Calculated properties

Formula  System  Theory  Remark  Quadrupole coupling eQVzz/h of ⁴⁷Ti [MHz]
monoclinic zirconia  complex formed by a Ti substitutional on Zr and an Y substitutional on Zr, charge 0, spin 1/2, about C1 symmetry, nucleus: Ti with 6 O at 1.85 to 2.14 Å, part of the defect, 2.85 Å from the atom with the most spin  r²SCAN on HSE06 geometries  not checked against measurements; a lower, rearranged state exists  -14.2
rutile titanium dioxide  Ni substitutional on Ti, charge -1, spin 1/2, about C2h symmetry, nucleus: Ti with 6 O at 1.86 to 2.01 Å, 3.53 Å from the atom with the most spin, mean of 4 alike  PBEsol on HSE06 geometries  not checked against measurements  -21.4